First-principles data

Task: estimate the rev-vdW-DF2 result for Sc2BiSbSe2 (P4mm) (remark: doubtful: it includes the strain energy of another functional's geometry).
Answer: formation energy referenced to the P4/nmm phases of ScSbSe and ScBiSe 1.739 meV per atom